FeN3O3Cl (P63mc) by r2SCAN+U+rVV10 => volumetric mass density 2.29 g/cm3, ΔE vs. competing phases 497 meV/atom
Ag2HgGeTe4 (I-42m) by r2SCAN+rVV10 => volumetric mass density 6.56 g/cm3, ΔE vs. competing phases 12 meV/atom, E_coh 2.73 eV/atom
W3Mo4 (I4/mmm) by r2SCAN => volumetric mass density 14.09 g/cm3, ΔE vs. competing phases 6 meV/atom, E_coh 6.63 eV/atom, total DOS at the Fermi energy 0.52 per eV per atom
Co4Ga3Ge (Im-3m) by r2SCAN => volumetric mass density 9.18 g/cm3, ΔE vs. competing phases 45 meV/atom, E_coh 4.02 eV/atom, total DOS at the Fermi energy 0.25 per eV per atom